First-principles data

crystal; space group; case; method; workfunction [eV]
LaPdIn2; Cmcm; (010) surface; LDA; 3.33